With DFT (r2SCAN), we obtain for Th2IrN2 (I4/mmm, tetragonal) a net magnetic moment μ of 0.20 Bohr magnetons per atom. With DFT (r2SCAN), we obtain for Tl2CdSnTe4 (I-42m, tetragonal) a bulk modulus B0 of 23 GPa. Calculations on MnTa3O6 (Immm, orthorhombic) with r2SCAN+U yield a heat of formation of -2.68 eV per atom. Calculations on RbCaYF6 (F-43m, cubic) with hybrid DFT (HSE06) yield a computed E_gap of 8.99 eV. Calculations on CaSnF6 (Fm-3m, cubic) with hybrid DFT (HSE06) yield a heat of formation of -3.21 eV per atom. With DFT (r2SCAN), we obtain for TiTc2O6 (C2/m, monoclinic) a heat of formation of -2.19 eV per atom. With DFT (r2SCAN), we obtain for AgScB4S8 (C2, monoclinic) a mean atomic volume of 16.8 A^3/atom. When SrO (Fm-3m) is measured, the density is 5.1 g/cm³ (cubic, 298 K) and the cohesive energy is 240 kcal/mol. Calculations on rock-salt SrO with DFT (r2SCAN) yield a mass per unit volume of 5.01 g/cm³ and an atomisation energy per atom of 5.29 eV per atom. Calculations on UTa4N4 (I4/m, tetragonal) with DFT (r2SCAN) yield a mass per unit volume of 14.96 g/cm³, a ΔE vs. competing phases of 62 meV/atom, an atomisation energy per atom of 7.52 eV per atom and a density of states at the Fermi level of 0.45 per eV per atom. With DFT (r2SCAN), we obtain for CuCo2Se2 (I4/mmm, tetragonal) (remark: the magnetic order is undecided) a largest atom-resolved magnetic moment of 2.03 Bohr magnetons, a Js of 0.00 T, an abs(P(EF)) of 0.0 % and a min(E_non-FM) − EFM of -4 meV per magnetic atom. With DFT (r2SCAN), we obtain for Y12Ni2Sn3 (I4/mmm, tetragonal) a net magnetic moment μ of 0.00 Bohr magnetons per atom. With r2SCAN linear response, we obtain for K2Ca2CuO2(CO3)2 (Cmce, orthorhombic) a spin-wave bandwidth (linear response) of 542 meV, a linear-response Curie–Weiss temperature ΘCW of -313 K and a magnon velocity from linear response of 160.7 km s⁻¹.